Within GGA-PBE, TiHfN₂ (P6̄m2, hexagonal) is found to have a density of 9.877 g/cc, a mean nearest-neighbor separation of 2.191 Å, an a-axis lattice constant of 3.059 Å, a unit-cell edge length c of 5.278 Å and a Ti-site bond length averaged over the 6 nearest neighbours of 2.178 Å.